Relaxed structures from a DFT study of interstitial H in amorphous InGaZnO4

They can include metastable forms and reference structures, such as a clean host or a free molecule. Learned potentials proposed many of the starting structures, and made any amorphous part.

A periodic cell (Ga24HIn24O96Zn24, charge -1), relaxed in r2SCAN:
169
Lattice="12.9591 0 0 0 12.9591 0 0 0 12.9591" pbc="T T T"
O 7.584 0.422 0.098
Zn 1.237 10.179 0.227
O 10.328 0.528 0.318
O 3.336 5.706 0.3
Zn 11.395 9.793 0.301
In 5.364 6.221 0.477
In 10.184 2.603 0.602
In 12.084 6.896 0.845
Zn 8.768 8.716 1.031
O 0.397 0.923 1.101
Zn 11.807 12.682 1.127
O 7.744 6.976 1.222
O 2.806 9.628 1.171
O 10.645 8.327 1.296
O 8.729 10.881 1.308
O 12.649 10.937 1.279
O 9.419 4.394 1.356
O 6.759 2.578 1.587
In 2.529 4.236 1.585
In 4.295 11.059 1.603
O 3.442 12.944 1.583
Ga 7.134 0.811 1.838
O 6.014 9.569 1.766
O 4.039 2.892 2.006
Zn 1.615 12.7 2.107
O 0.832 6.981 2.195
O 5.597 5.399 2.33
O 6.062 12.325 2.274
O 0.605 3.94 2.371
Ga 7.253 10.88 2.35
O 10.907 2.449 2.616
Ga 5.624 3.568 2.665
In 2.289 8.316 2.662
O 11.455 5.952 2.842
Ga 3.699 1.302 2.862
In 12.876 2.04 3.046
O 8.405 0.416 3.11
Ga 7.908 6.856 3.068
O 4.163 7.651 3.148
Ga 0.327 5.544 3.225
Ga 12.633 10.881 3.223
O 11.807 12.558 3.159
O 1.471 11.207 3.299
In 10.085 4.273 3.352
Zn 10.822 7.836 3.393
O 8.953 8.402 3.398
O 1.927 1.327 3.46
O 2.832 5.16 3.543
Zn 10.012 12.562 3.573
H 8.423 2.99 3.89
Ga 4.545 5.948 3.866
In 5.452 9.106 3.928
O 12.008 9.318 3.896
O 4.217 10.823 3.851
O 5.091 1.329 4.077
O 8.521 5.462 4.09
O 7.082 10.484 4.128
O 6.524 7.249 4.242
Zn 5.531 12.294 4.368
O 5.442 4.151 4.463
O 1.978 8.898 4.648
Zn 8.827 9.876 4.749
In 8.009 1.536 4.872
Ga 2.443 10.86 4.916
O 0.483 5.452 5.046
O 12.906 1.703 5.128
O 9.81 11.479 5.166
Zn 7.241 4.629 5.266
Ga 1.718 1.165 5.431
O 10.87 3.952 5.368
O 2.938 12.662 5.398
O 11.149 7.112 5.48
In 2.368 4.727 5.615
O 4.006 6.209 5.743
O 6.874 12.903 5.68
In 12.866 8.903 5.773
In 4.888 2.545 5.94
O 2.762 2.694 5.859
Ga 11.797 5.419 5.901
O 0.528 10.928 5.861
Ga 7.029 7.687 5.993
O 5.549 8.772 6.134
Zn 11.4 2.206 6.205
O 7.021 2.895 6.192
In 3.092 8.111 6.311
O 9.521 1.314 6.396
O 8.549 8.696 6.387
O 6.91 6.008 6.747
O 3.23 10.216 6.655
Ga 9.775 12.403 6.739
Ga 10.159 7.802 6.88
O 1.154 7.844 7.064
O 11.29 9.211 7.217
O 1.289 0.361 7.294
Ga 0.054 11.893 7.302
In 3.366 12.233 7.424
Ga 6.413 12.822 7.426
O 4.754 1.028 7.458
Ga 5.179 5.917 7.524
O 4.724 4.115 7.601
O 11.391 12.701 7.594
Zn 8.073 2.38 7.731
O 2.003 4.985 7.715
O 12.151 5.461 7.699
O 5.336 11.507 8.011
O 8.592 11.7 7.98
O 12.365 2.417 8.108
O 4.156 7.412 8.074
In 5.177 9.483 8.113
O 9.562 6.698 8.181
Zn 8.479 9.781 8.245
Zn 7.958 5.678 8.63
In 0.833 6.53 8.592
O 7.107 0.98 8.715
Zn 1.307 1.672 8.703
Ga 3.242 4.104 8.723
Ga 12.16 4.052 8.843
O 8.343 3.81 8.906
O 6.982 8.92 9.027
O 0.025 11.021 9.021
Zn 11.77 9.506 9.069
Zn 11.537 0.925 9.18
O 6.097 6.086 9.306
O 2.92 2.429 9.353
O 2.673 12.235 9.377
In 4.941 1.55 9.543
Zn 8.514 12.927 9.609
O 9.854 9.229 9.727
O 9.829 1.399 9.827
O 12.262 7.662 9.767
O 4.101 9.429 9.929
O 10.796 4.39 10.07
In 10.311 6.934 10.134
O 0.438 4.55 10.152
O 3.802 5.082 10.239
In 4.059 7.348 10.202
Ga 1.049 11.981 10.206
Ga 9.369 3.149 10.257
O 0.282 0.767 10.399
O 1.995 7.013 10.354
Zn 7.069 7.697 10.531
Zn 5.833 4.638 10.552
O 8.439 6.356 10.777
O 5 12.907 10.769
O 5.897 2.778 10.851
In 3.799 11.223 10.889
Ga 9.037 10.077 11.131
O 8.153 11.748 11.113
Zn 0.53 7.686 11.326
Ga 12.016 4.744 11.597
In 2.168 5.063 11.573
O 1.788 11.292 11.724
O 5.423 7.617 11.856
Zn 6.353 12.413 11.937
O 8.8 3.237 11.99
O 7.939 8.98 12.109
O 10.373 10.898 12.119
In 0.612 1.899 12.232
O 10.755 6.093 12.185
O 11.858 3.068 12.35
O 6.57 4.883 12.422
O 0.359 5.834 12.443
Zn 6.86 2.866 12.525
O 2.048 3.264 12.627
O 5.12 10.943 12.554
In 8.629 5.495 12.745
Zn 6.071 9.274 12.737
O 0.004 8.698 12.755
Ga 9.101 12.184 12.863

A periodic cell (Ga24HIn24O96Zn24, charge -1), relaxed in HSE06:
169
Lattice="12.9591 0 0 0 12.9591 0 0 0 12.9591" pbc="T T T"
O 7.566 0.41 0.108
Zn 1.251 10.165 0.216
O 10.315 0.533 0.332
O 3.327 5.686 0.279
Zn 11.42 9.799 0.296
In 5.343 6.187 0.443
In 10.197 2.606 0.598
In 12.103 6.905 0.84
Zn 8.787 8.712 1.031
O 0.392 0.937 1.112
Zn 11.803 12.694 1.145
O 7.776 6.968 1.224
O 2.798 9.637 1.208
O 9.427 4.385 1.343
O 10.669 8.329 1.287
O 8.714 10.89 1.322
O 12.673 10.945 1.269
O 6.736 2.573 1.585
In 2.535 4.234 1.57
In 4.288 11.06 1.613
O 3.437 12.937 1.601
Ga 7.133 0.814 1.845
O 5.992 9.575 1.77
O 4.029 2.895 2.002
Zn 1.609 12.708 2.128
O 0.842 6.997 2.197
O 5.56 5.408 2.305
Ga 7.232 10.874 2.347
O 6.061 12.329 2.284
O 0.626 3.95 2.359
O 10.938 2.482 2.599
Ga 5.613 3.58 2.651
In 2.293 8.323 2.685
O 11.477 5.952 2.825
Ga 3.693 1.309 2.859
In 12.892 2.074 3.048
O 8.404 0.446 3.117
Ga 7.927 6.864 3.067
Ga 0.349 5.55 3.216
O 4.154 7.663 3.183
Ga 12.631 10.87 3.207
O 11.765 12.515 3.15
In 10.1 4.286 3.334
O 1.454 11.223 3.327
Zn 10.846 7.837 3.39
O 8.979 8.397 3.398
O 1.927 1.337 3.463
O 2.822 5.158 3.535
Zn 9.974 12.515 3.583
H 8.402 3 3.901
Ga 4.524 5.948 3.857
In 5.448 9.11 3.941
O 12.035 9.311 3.909
O 4.218 10.822 3.855
O 5.063 1.335 4.087
O 8.524 5.449 4.064
O 7.082 10.47 4.12
O 6.544 7.268 4.232
O 5.436 4.16 4.443
Zn 5.527 12.306 4.361
O 1.982 8.903 4.658
Zn 8.813 9.856 4.761
In 8.017 1.543 4.883
Ga 2.439 10.858 4.925
O 0.491 5.436 5.034
O 12.912 1.699 5.114
Zn 7.235 4.627 5.247
O 9.794 11.459 5.183
O 10.884 3.953 5.346
Ga 1.722 1.172 5.433
O 2.924 12.659 5.415
O 11.149 7.094 5.484
In 2.371 4.737 5.615
O 3.991 6.218 5.736
O 6.866 12.919 5.68
O 2.763 2.71 5.847
In 12.875 8.918 5.787
In 4.878 2.553 5.932
Ga 11.81 5.411 5.891
O 0.544 10.918 5.904
Ga 7.033 7.682 5.985
O 5.564 8.769 6.14
Zn 11.401 2.202 6.192
O 7.001 2.892 6.188
In 3.091 8.113 6.318
O 9.525 1.302 6.379
O 8.558 8.671 6.396
O 6.91 6.007 6.734
O 3.234 10.207 6.655
Ga 9.783 12.4 6.742
Ga 10.17 7.781 6.883
O 1.158 7.835 7.055
O 11.299 9.186 7.223
O 1.293 0.373 7.302
Ga 0.062 11.907 7.316
In 3.355 12.22 7.424
Ga 6.365 12.856 7.41
O 4.736 1.043 7.468
Ga 5.193 5.921 7.527
O 4.716 4.13 7.587
O 11.403 12.719 7.578
Zn 8.024 2.391 7.745
O 2.004 4.991 7.711
O 12.161 5.45 7.688
O 5.325 11.506 7.971
O 8.651 11.678 8.002
O 12.367 2.425 8.119
O 4.173 7.415 8.071
In 5.194 9.488 8.108
O 9.573 6.704 8.204
Zn 8.495 9.766 8.253
Zn 7.974 5.67 8.63
In 0.828 6.53 8.579
O 7.1 0.963 8.707
Zn 1.306 1.678 8.716
Ga 3.245 4.115 8.714
Ga 12.161 4.058 8.847
O 8.356 3.803 8.916
O 6.982 8.934 9.038
O 0.009 11.043 9.038
Zn 11.769 9.508 9.071
Zn 11.537 0.931 9.176
O 2.927 2.444 9.347
O 6.115 6.076 9.296
O 2.672 12.221 9.37
In 4.913 1.54 9.56
Zn 8.517 12.912 9.596
O 9.831 1.388 9.837
O 12.256 7.653 9.757
O 9.858 9.225 9.761
O 4.116 9.431 9.917
O 10.805 4.369 10.076
O 0.435 4.562 10.152
O 3.797 5.096 10.231
In 10.305 6.959 10.151
In 4.042 7.36 10.189
Ga 1.054 11.987 10.212
Ga 9.38 3.136 10.262
O 1.993 7.012 10.334
O 0.298 0.771 10.422
Zn 5.826 4.633 10.546
Zn 7.063 7.694 10.534
O 5.878 2.77 10.843
O 8.45 6.371 10.801
O 4.998 12.886 10.755
In 3.798 11.213 10.881
O 8.155 11.752 11.125
Ga 9.028 10.083 11.15
Zn 0.515 7.66 11.312
Ga 12.015 4.747 11.595
In 2.162 5.058 11.558
O 1.804 11.274 11.709
O 5.399 7.604 11.851
Zn 6.346 12.391 11.937
O 8.806 3.228 11.99
O 7.925 8.991 12.12
O 10.357 10.896 12.143
In 0.607 1.904 12.248
O 10.768 6.1 12.177
O 11.866 3.074 12.354
O 6.579 4.882 12.413
O 0.362 5.834 12.44
Zn 6.867 2.862 12.513
O 2.04 3.266 12.611
O 5.097 10.936 12.557
O 0.016 8.693 12.738
Zn 6.053 9.264 12.743
In 8.634 5.495 12.75
Ga 9.092 12.189 12.877

A periodic cell (Ga24HIn24O96Zn24, charge -1), relaxed in r2SCAN:
169
Lattice="12.9591 0 0 0 12.9591 0 0 0 12.9591" pbc="T T T"
Zn 1.109 10.244 0.238
O 10.206 0.522 0.325
O 3.355 5.689 0.333
In 5.389 6.122 0.402
In 10.187 2.622 0.499
Zn 11.248 9.754 0.463
In 11.972 6.917 0.932
Zn 8.6 8.649 0.888
O 0.373 0.935 1.113
O 8.593 10.781 1.064
O 7.68 6.898 1.171
O 2.705 9.709 1.159
Zn 11.728 12.773 1.2
O 9.471 4.405 1.275
O 12.496 10.983 1.318
O 10.425 8.317 1.497
In 4.299 11.044 1.55
In 2.608 4.182 1.612
O 3.373 12.921 1.593
Ga 7.065 0.813 1.731
O 6.033 9.623 1.732
O 4.196 2.832 1.98
O 5.962 12.339 2.071
Zn 1.569 12.677 2.138
O 0.764 7.023 2.22
O 5.664 5.317 2.283
O 0.643 3.931 2.379
Ga 7.341 11.086 2.373
O 10.895 2.424 2.543
In 2.242 8.355 2.621
O 7.054 2.376 2.676
Ga 3.715 1.273 2.841
Ga 5.67 3.559 2.845
O 11.437 5.941 2.88
O 8.291 12.867 2.859
Ga 7.662 6.392 2.972
O 4.108 7.677 3.037
In 12.882 2.049 3.062
Ga 0.336 5.545 3.214
O 11.755 12.697 3.199
In 10.127 4.265 3.292
Ga 12.467 10.964 3.273
O 1.333 11.216 3.337
O 1.948 1.34 3.49
O 2.879 5.148 3.52
Zn 10.586 7.869 3.565
Zn 10.034 0.247 3.794
O 8.176 4.795 3.769
Ga 4.571 6.024 3.845
In 5.513 9.057 3.819
O 4.167 10.729 3.808
O 7.346 10.168 3.938
O 11.805 9.416 3.953
O 6.3 7.002 4.109
O 8.745 7.517 4.086
O 4.993 1.257 4.2
In 7.522 1.266 4.54
H 9.331 1.682 4.47
O 5.306 4.178 4.571
O 1.888 8.873 4.633
Zn 4.993 12.284 4.653
Ga 2.36 10.807 4.904
O 0.524 5.484 5.035
O 12.9 1.757 5.152
Zn 8.588 10.552 5.248
O 10.89 4.051 5.313
O 9.843 11.916 5.319
Zn 7.157 4.538 5.36
O 2.982 12.603 5.379
Ga 1.716 1.168 5.451
O 11.26 7.208 5.545
In 2.402 4.759 5.608
Ga 7.419 7.7 5.556
O 6.741 12.575 5.614
O 3.977 6.292 5.715
In 12.845 8.914 5.744
O 2.708 2.712 5.927
Ga 11.844 5.485 5.905
O 0.577 10.924 5.911
In 4.82 2.575 6.016
O 7.013 2.687 6.024
O 5.899 8.771 5.993
Zn 11.415 2.333 6.236
In 3.02 8.11 6.314
O 8.669 8.934 6.44
O 7.054 6.084 6.588
O 3.331 10.183 6.566
O 9.767 1.535 6.906
Ga 10.223 7.965 6.896
Ga 9.884 12.658 6.972
O 1.129 7.911 7.118
O 1.33 0.338 7.263
O 11.385 9.324 7.265
O 4.76 0.958 7.389
Ga 5.288 6.05 7.36
Ga 0.112 11.835 7.39
In 3.391 12.163 7.438
Ga 6.535 12.715 7.441
O 4.789 4.232 7.538
Zn 8.149 2.391 7.594
O 2.064 5.093 7.718
O 12.215 5.47 7.696
O 11.471 12.567 7.882
O 4.24 7.495 8
In 5.333 9.433 7.964
O 5.36 11.476 8.033
O 8.52 11.814 7.982
O 9.625 6.775 8.125
O 12.483 2.439 8.169
Zn 8.525 9.846 8.251
Zn 8.028 5.718 8.462
O 7.112 1.025 8.649
In 0.846 6.589 8.642
Zn 1.384 1.694 8.652
Ga 3.324 4.212 8.701
O 8.412 3.853 8.768
Ga 12.266 4.085 8.861
O 7.034 9.089 9.139
Zn 11.829 9.545 9.131
O 0.218 10.934 9.073
O 6.194 6.171 9.16
Zn 11.586 0.999 9.254
O 2.971 2.515 9.269
In 4.913 1.513 9.435
O 2.71 12.331 9.385
Zn 8.483 0.101 9.673
O 9.88 9.274 9.686
O 12.27 7.683 9.82
O 4.135 9.478 9.796
O 9.885 1.42 9.972
O 10.865 4.462 10.044
Ga 9.442 3.217 10.123
In 10.322 6.948 10.101
O 0.494 4.638 10.187
O 3.83 5.204 10.225
In 4.033 7.446 10.15
Ga 1.103 12.015 10.255
O 0.343 0.79 10.444
Zn 5.866 4.756 10.415
O 1.984 7.1 10.426
O 5.881 2.892 10.528
Zn 7.068 7.683 10.457
O 8.455 6.346 10.725
O 5.025 12.949 10.749
In 3.855 11.227 10.822
Ga 8.984 10.065 11.068
O 8.172 11.839 11.205
Zn 0.485 7.702 11.428
Ga 12.042 4.8 11.62
In 2.189 5.126 11.602
O 1.836 11.281 11.744
O 5.417 7.581 11.818
O 8.868 3.318 11.862
O 7.893 8.935 12.001
O 10.418 10.782 12.041
Zn 6.325 12.467 11.999
Zn 6.951 2.743 12.072
O 10.752 6.143 12.196
In 0.661 1.92 12.254
O 11.898 3.091 12.321
O 6.577 4.753 12.346
O 0.352 5.874 12.514
O 5.136 10.942 12.491
O 2.097 3.289 12.636
In 8.626 5.455 12.654
Zn 6.036 9.249 12.731
Ga 9.235 12.043 12.806
O 7.241 0.986 12.903
O 12.835 8.705 12.857

A periodic cell (Ga24HIn24O96Zn24, charge -1), relaxed in HSE06:
169
Lattice="12.9591 0 0 0 12.9591 0 0 0 12.9591" pbc="T T T"
Zn 1.126 10.225 0.229
O 10.194 0.525 0.342
O 3.362 5.676 0.312
In 5.388 6.098 0.385
In 10.205 2.623 0.494
Zn 11.275 9.756 0.455
In 11.989 6.924 0.923
Zn 8.613 8.645 0.886
O 0.37 0.946 1.115
O 8.57 10.789 1.075
O 7.701 6.888 1.173
O 2.699 9.712 1.196
Zn 11.732 12.779 1.207
O 9.467 4.388 1.265
O 12.517 10.986 1.314
O 10.445 8.317 1.484
In 2.614 4.2 1.601
In 4.287 11.046 1.564
O 3.361 12.917 1.604
O 6.011 9.634 1.745
Ga 7.034 0.813 1.755
O 4.178 2.84 1.971
O 5.939 12.339 2.11
O 0.775 7.031 2.218
Zn 1.557 12.683 2.157
O 5.645 5.318 2.271
O 0.67 3.941 2.378
Ga 7.319 11.086 2.382
O 10.935 2.463 2.52
In 2.244 8.357 2.646
O 7.022 2.372 2.703
Ga 3.69 1.287 2.832
Ga 5.643 3.563 2.849
O 11.451 5.941 2.859
O 8.269 12.868 2.861
Ga 7.676 6.409 2.973
In 12.893 2.076 3.066
O 4.101 7.697 3.077
Ga 0.346 5.552 3.204
O 11.737 12.668 3.194
In 10.14 4.275 3.274
Ga 12.471 10.952 3.264
O 1.323 11.225 3.36
O 1.934 1.344 3.49
O 2.891 5.152 3.515
Zn 10.599 7.865 3.561
Zn 10.012 0.167 3.794
O 8.205 4.819 3.767
Ga 4.573 6.037 3.845
In 5.508 9.069 3.836
O 4.164 10.733 3.819
O 7.332 10.177 3.948
O 11.812 9.415 3.967
O 6.306 7.006 4.099
O 8.745 7.543 4.081
O 4.943 1.284 4.198
H 9.353 1.683 4.426
In 7.562 1.294 4.551
O 5.303 4.191 4.569
O 1.879 8.873 4.644
Zn 4.993 12.311 4.622
Ga 2.356 10.806 4.913
O 0.535 5.473 5.021
O 12.906 1.756 5.143
Zn 8.608 10.492 5.247
O 10.908 4.056 5.291
Zn 7.156 4.546 5.338
O 9.83 11.883 5.33
O 2.972 12.604 5.391
Ga 1.721 1.176 5.452
O 11.265 7.195 5.548
In 2.413 4.771 5.6
Ga 7.417 7.696 5.553
O 6.727 12.64 5.603
O 3.969 6.306 5.717
In 12.845 8.924 5.758
O 2.713 2.728 5.912
Ga 11.862 5.478 5.895
O 0.581 10.915 5.939
In 4.819 2.58 6.005
O 7.008 2.698 6.019
O 5.911 8.77 5.996
Zn 11.41 2.33 6.222
In 3.013 8.114 6.324
O 8.679 8.902 6.455
O 7.054 6.085 6.58
O 3.312 10.174 6.565
O 9.75 1.519 6.864
Ga 10.233 7.935 6.903
Ga 9.884 12.646 6.972
O 1.128 7.901 7.114
O 1.338 0.347 7.269
O 11.385 9.297 7.274
O 4.748 0.974 7.4
Ga 5.296 6.054 7.362
Ga 0.119 11.85 7.397
In 3.38 12.149 7.432
Ga 6.462 12.772 7.413
O 4.784 4.242 7.526
Zn 8.15 2.383 7.595
O 2.068 5.099 7.709
O 12.226 5.46 7.686
O 11.485 12.598 7.854
O 4.256 7.502 8
In 5.356 9.43 7.968
O 5.35 11.467 7.964
O 8.575 11.792 8.009
O 9.635 6.77 8.15
O 12.482 2.448 8.184
Zn 8.546 9.835 8.264
Zn 8.037 5.705 8.453
O 7.113 1.01 8.635
In 0.846 6.584 8.633
Zn 1.379 1.702 8.658
Ga 3.325 4.219 8.688
O 8.428 3.842 8.769
Ga 12.263 4.093 8.866
O 7.042 9.087 9.14
Zn 11.828 9.538 9.134
O 0.189 10.958 9.086
O 6.21 6.16 9.155
Zn 11.593 0.997 9.258
O 2.976 2.524 9.259
In 4.894 1.514 9.449
O 2.709 12.299 9.374
Zn 8.488 0.074 9.65
O 9.881 9.266 9.725
O 12.265 7.668 9.813
O 4.164 9.474 9.8
O 9.882 1.414 9.954
Ga 9.449 3.207 10.126
O 10.87 4.447 10.051
In 10.317 6.962 10.119
In 4.028 7.45 10.144
O 0.493 4.651 10.184
O 3.826 5.208 10.215
Ga 1.108 12.015 10.257
Zn 5.859 4.747 10.411
O 1.99 7.098 10.406
O 0.36 0.789 10.467
O 5.875 2.881 10.526
Zn 7.068 7.682 10.466
O 5.029 12.918 10.709
O 8.468 6.362 10.759
In 3.851 11.212 10.819
Ga 8.974 10.073 11.09
O 8.17 11.845 11.224
Zn 0.478 7.675 11.414
Ga 12.047 4.801 11.618
In 2.191 5.122 11.59
O 1.848 11.258 11.727
O 5.402 7.571 11.822
O 8.872 3.303 11.862
O 7.877 8.949 12.014
Zn 6.308 12.467 11.995
Zn 6.952 2.738 12.07
O 10.401 10.786 12.065
O 10.769 6.139 12.198
In 0.662 1.927 12.268
O 11.906 3.092 12.318
O 6.585 4.753 12.339
O 0.361 5.871 12.509
O 5.11 10.948 12.502
O 2.089 3.296 12.627
In 8.63 5.444 12.659
Zn 6.017 9.253 12.741
O 12.845 8.697 12.841
Ga 9.224 12.046 12.825
O 7.19 0.987 12.93
